Calculated properties

r²SCAN+U run on VP2O7 (space group C2/c) finished: modulus of rigidity = 39 GPa, tensile modulus = 84 GPa
r²SCAN run on PdWTi₂ (space group Fm3̄m) finished: modulus of rigidity = 83 GPa, tensile modulus = 217 GPa
r²SCAN run on Ga₂MgLi₃ (space group P6₃/mmc) finished: modulus of rigidity = 25 GPa, tensile modulus = 60 GPa
r²SCAN+rVV10 run on ordered ZnTe₀.₂Se₀.₈ (space group I4̄m2) finished: modulus of rigidity = 29 GPa, tensile modulus = 75 GPa
r²SCAN run on RuYCa₂O₆ (space group Pc) finished: modulus of rigidity = 66 GPa, tensile modulus = 172 GPa
r²SCAN run on Na2ZrTe3 (space group C2/m) finished: modulus of rigidity = 18 GPa, tensile modulus = 45 GPa
r²SCAN run on Ga₉Pt₂Lu₃ (space group Imm2) finished: modulus of rigidity = 33 GPa, tensile modulus = 88 GPa
r²SCAN+rVV10 run on Pd₂Ca₃ (space group I4/mmm) finished: modulus of rigidity = 20 GPa, tensile modulus = 52 GPa
r²SCAN+U run on MoCrLaCaO₆ (space group Pc) finished: modulus of rigidity = 85 GPa, tensile modulus = 220 GPa
r²SCAN+rVV10 run on Th₃Y (space group Pm3̄m) finished: modulus of rigidity = 35 GPa, tensile modulus = 85 GPa
r²SCAN+rVV10 run on ordered Ba₀.₈Sr₀.₂O (space group R3̄m) finished: modulus of rigidity = 41 GPa, tensile modulus = 106 GPa
r²SCAN run on Tm₄BS₃ (space group R3̄m) finished: modulus of rigidity = 61 GPa, tensile modulus = 151 GPa
r²SCAN run on ordered VW₀.₅Mo₀.₅ (space group F4̄3m) finished: modulus of rigidity = 64 GPa, tensile modulus = 176 GPa
r²SCAN run on ordered In₀.₅Al₀.₅N (space group P3m1) finished: modulus of rigidity = 81 GPa, tensile modulus = 210 GPa
r²SCAN+U run on CoMgO₂ (space group P4/mmm) finished: modulus of rigidity = 107 GPa, tensile modulus = 267 GPa
r²SCAN run on In₂Mn₂O₇ (space group Fd3̄m) finished: modulus of rigidity = 109 GPa, tensile modulus = 281 GPa
r²SCAN run on Ag7Au2 (space group P-31m) finished: modulus of rigidity = 29 GPa, tensile modulus = 81 GPa
r²SCAN+U+rVV10 run on NiNa₂O₂ (space group Cmc2₁) finished: modulus of rigidity = 33 GPa, tensile modulus = 87 GPa
r²SCAN run on Ba₂K₂O₃ (space group R3̄m) finished: modulus of rigidity = 22 GPa, tensile modulus = 55 GPa
r²SCAN+rVV10 run on sylvanite AuAgTe₄ finished: modulus of rigidity = 21 GPa, tensile modulus = 52 GPa
r²SCAN+rVV10 run on NaCl-type YTe finished: modulus of rigidity = 27 GPa, tensile modulus = 71 GPa
r²SCAN+rVV10 run on CaSn2As2 (space group R-3m) finished: modulus of rigidity = 36 GPa, tensile modulus = 86 GPa
r²SCAN run on Cu₄YP₃ (space group P4/nmm) finished: modulus of rigidity = 47 GPa, tensile modulus = 125 GPa
r²SCAN run on NbZrP (space group Pnma) finished: modulus of rigidity = 107 GPa, tensile modulus = 267 GPa